PW6B95-D3(BJ)//ωB97X-D3(BJ) (ωB97X-V for some structures) gives the post-reactive complex for WOF$_4$ + Ga(CH$_3$)$_3$ → WO(CH$_3$)F$_3$ + Ga(CH$_3$)$_2$F (ligand exchange, gas phase) (singlet) (remark: not checked against measurements) an enthalpy at 298 K relative to the separated reactants of -96.1 kJ/mol.
r2SCAN ΔSCF on r2SCAN+rVV10 geometries gives a C atom (bonded to 3 H and C) of intact adsorbed BuPO3H2 on bare Cu(111) (coverage 0.67 per nm²) (remark: its lab check passed, but had no case like this) a core-level C 1s binding energy (from the Fermi level, calibrated to one measured line) of 284.52 eV.
r2SCAN meta-GGA gives an added Al atom (bonded to 1 O at 1.82 Å, 1 C at 2.07 Å and 2 Al at 2.74 to 2.78 Å; in the electrode's outer plane) at Al on Ti's site (in the electrode's outer plane) in a stack of Ti$_3$AlC–monoclinic HfO$_2$–Ti$_3$AlC junction with all three layers (001)-oriented (remark: one small model of the interface; the stack's own moments are left out) a Bader charge of Al (ground state) of 1.52 e.
HISS gives substitutional Os on the Mg site in rock-salt MgO (net spin 1 μB at charge +1 and 0 μB at charge 0) a mass-weighted displacement ΔQ between the charge states (+1/0) of 1.06 amu^½ Å and a largest displacement of an atom between the charge states (+1/0) of 0.09 Å.
rev-vdW-DF2 gives atomic Cl adsorbed on Ru/Si-terminated CsCl-type RuSi(110) precovered with 3.1 Cl per nm² (0.97 nm² cell) a shortest bond from adsorbate Cl to surface Si of 2.43 Å and a shortest bond from adsorbate Cl to surface Ru of 2.63 Å.
PBEsol on rescaled r2SCAN geometries gives interstitial C in PtAl2 (space group Fm-3m) (most stable site, C taken from CH4 with release of H2) (remark: not checked against measurements; the lowest interstitial has a host atom off its site, which may take a high barrier to reach; in the undisturbed crystal it would dissolve less, bind to vacancies more strongly and perhaps move faster) a solution energy (without zero-point energy) of 3.46 eV and a solution energy (with zero-point energy from r2SCAN) of 2.88 eV.
r2SCAN meta-GGA predicts that Ta on Hf's site next to interstitial H in HfO2 (space group Pca21) (charge 0, C1 symmetry) has a bond length H-Ta (at the defect) of 1.765 Å and a net spin moment of 0 μB.
BEEF-vdW on rescaled rev-vdW-DF2 geometries predicts that Ge in place of one Si atom 5.4 Å below the Si-terminated C49-TiSi2(021) surface (axes a < c < b) (remark: the same calculation in rev-vdW-DF2 missed its lab check on pure metals; the real surface would probably be partly covered by its own adatoms) has a substitution energy (Ge taken from solid Ge, Si returned to solid Si) of 0.38 eV.
transition-state theory on ωB97M-V//r2SCAN+rVV10 predicts that the reaction H* + H* → H2(g) (recombinative desorption) at two bonded surface atoms (In-H and Sb-H) on otherwise clean (110)-oriented InSb surface (1.80 nm² cell) (remark: r2SCAN+rVV10 missed its lab check on barriers) has a log10 of the rate constant of crossing the barrier in s⁻¹ (300 °C) of 0.7, a log10 of the rate constant of crossing the barrier in s⁻¹ (400 °C) of 2.5 and a log10 of the rate constant of crossing the barrier in s⁻¹ (500 °C) of 3.9.
LAK on r2SCAN geometries gives a Zn atom (bonded to 4 O at 1.90 to 2.17 Å) in In-Ga-Zn oxide (amorphous, 2:1:2 metal atomic ratio) (defect-free, quenched sample 7) (remark: such values missed their lab check; a learned potential made the glass) a quadrupole coupling C_Q of ⁶⁷Zn of 21.0 MHz.
HSE06 ΔSCF predicts that a Si atom (bonded to 4 O at 1.62 to 1.64 Å; 5.4 Å from the defect's centre; 4.0 Å into the amorphous SiO2 from the other interface) at interstitial H (charge +1; 4.7 Å into the amorphous SiO2 from the interface) in a stack of SiO2 on Si(001) under 1.5% biaxial tension (remark: atoms' shifts narrowly missed their lab check; one small model of the interface; the frozen core made Si's shifts 12% too large in test molecules; includes this model's interface dipole) has a core-level Si 2p binding-energy shift (relative to the mean line inside the Si without the defect) of 5.03 eV.
HSE06 hybrid DFT gives Ru on Ba's site in rhombohedral BaTiO3 (space group R3m) (remark: a further charge may be stable; the carriers may be the host's own; a charge may not be stable) a lowest stable charge of -3 e.
HSE06 on r2SCAN geometries gives an O atom (bonded to 3 In; to 4 In without the defect; 1.56 Å from the defect) at interstitial H (charge -1; as a hydroxyl; nearest metals In at 2.5 Å, In at 2.6 Å, In at 2.8 Å, In at 2.9 Å and In at 3.3 Å) in In$_2$O$_3$ with an amorphous structure (remark: such values missed their lab check; a learned potential made the glass; it may ionize in a larger cell; metals trap two of the electrons, and in HSE06 such forms are almost never as stable as charge +1) a quadrupole coupling C_Q of ¹⁷O of 2.28 MHz.
r2SCAN meta-GGA gives Ru-for-Ta substitution in amorphous Ta$_{50}$N$_{32}$O$_{18}$ (mean over sites) (remark: not checked against measurements; a learned potential made the glass; the electronic state varies in some hops; some hops differ from the host atom's; sites were chosen for an easy hop of the host's atom) an activation energy of the vacancy hop relative to Ta's own (barrier difference less binding) of 0.80 eV.
RPBE+D4 gives diffusion of the pair of substitutional S and a vacancy on Si sites in bulk tetragonal MoSi2 (remark: the same calculation in r2SCAN missed its lab check) a migration barrier of 1.23 eV.
HSE06 hybrid DFT predicts that substitutional Ga on the Si site in 4H-SiC (space group P6$_3$mc) (4H polytype, charge 0, spin 1/2, on the hexagonal site of Si, about C1 symmetry, nucleus: C with 4 Si at 1.89 to 1.90 Å, 6.27 Å from the atom with the most spin) has a principal ¹³C hyperfine value (smallest in size) of -1.57 MHz, a principal ¹³C hyperfine value (middle in size) of -1.65 MHz, a principal ¹³C hyperfine value (largest in size) of 21.0 MHz and a core-polarization part of the isotropic ¹³C hyperfine coupling of -8.67 MHz.